Simulation summary

An O atom (bonded to 1 In, 1 Ga and 1 Zn; 3.55 Å from the defect) at interstitial H (charge +1; as a hydroxyl; nearest metals Ga at 2.5 Å, Ga at 2.5 Å, In at 2.8 Å, In at 2.8 Å and Ga at 3.2 Å) in InGaZnO4 in the amorphous phase was studied in LAK on r²SCAN geometries (remark: such values missed their lab check; a learned potential made the glass; includes a lasting rearrangement of the glass), where its C_Q (e²qQ/h) of ¹⁷O equals 5.62 MHz.
Within r²SCAN+rVV10, a gain peak (mostly the N-C stretch of CH3 bonded to N; the higher in wavenumber of 2 such) in the infrared difference spectrum (after less before, reacting groups only, field normal to the surface, 20 cm-1 line width) of the step O-H* + Hf(NEtMe)4 → O-Hf(NEtMe)3* + HNEtMe on OH-terminated amorphous SiO2 (4.1 OH nm⁻²) (1.5 nm² surface cell) (remark: such values missed their lab check in r2SCAN+rVV10; one small patch, and a learned potential made the glass; the product may have lower forms) is found to have a band position (harmonic approximation) of 1177 1/cm.
An O atom (bonded to 2 In and 1 Ga; 2.61 Å from the defect) at an O vacancy (charge 0; the missing O was bonded to 3 In and 1 Ga; nearest metals In at 1.9 Å, In at 2.1 Å, In at 2.3 Å, Ga at 2.9 Å and Zn at 3.3 Å) in a-InGaZnO (In:Ga:Zn = 3:1:2) was studied in LAK on r²SCAN geometries (remark: such values missed their lab check; a learned potential made the glass), where its C_Q (e²qQ/h) of ¹⁷O equals 4.13 MHz.
Within LC-ωPBE-D3(BJ)/SMD//B3LYP-D4, the aqueous oxidation of the Ge-Sn bond of GeH2(OH)-SnH3 (a cluster model of GeSn) by peracetic acid (3 further explicit waters, etchant at 1 mol/L, one-step oxidation) (remark: this method missed its lab check) is found to have a Gibbs energy of activation at 25 °C taken as the largest increase from the reactants or any preceding minimum of 132.5 kJ/mol and a log10(k_Eyring/s⁻¹) per bond at 25 °C with 1 mol/L etchant of -10.4.